HSE06 ΔSCF on r2SCAN+rVV10 geometries gives an F atom (bonded to C; F-C 1.31 Å; one of 4 alike) of intact adsorbed hexafluorobutadiene on fluorinated monoclinic HfO2(-111), with 18.3 F per nm² (coverage 0.76 per nm²) (remark: not checked against measurements; the surface is metastable, as it has a lower form) a F 1s CLS relative to the F atom bonded to C in gas-phase C₄F₆, d(F–C) 1.31 Å of -0.57 eV.
r2SCAN meta-GGA predicts that Er on In's site in bixbyite In2O3 (C2-symmetric In site, charge +2) has an on-site force constant of Er along the softest direction of 15.9 eV/Å², an intermediate principal on-site spring constant k_mid of erbium of 20.5 eV/Å² and an Er self-force constant along the stiffest principal axis of 25.6 eV/Å².